α-cristobalite SiO2(101) with 4.9 single silanols per nm², band of the rock of CH3 bonded to O (6 modes per cell) at the reacting site before the step O-Hf(OMe)3* + H2S → O-Hf(OMe)2(SH)* + MeOH (earlier: Hf(OMe)4 monomer binds at O-H and loses OMe as MeOH), 1.6 nm² cell / r2SCAN+rVV10 (remark: such values missed their lab check in r2SCAN+rVV10) / ω_harm (lowest mode of the band): 1172 1/cm / highest harmonic normal-mode frequency within the band: 1185 1/cm / harmonic frequency ω seen with the IR field perpendicular to the surface plane: 1184 1/cm / harmonic vibrational wavenumber for polarisation in the surface plane: 1179 1/cm